First-principles data

We ran PET-OMat-S (machine-learned potential) on wurtzite silicon carbide and found that its bulk modulus is 209 GPa. Experimentally, SiC (phase not stated) has a bulk modulus of 221.14 GPa (ceramic, 298 K, hot-pressed).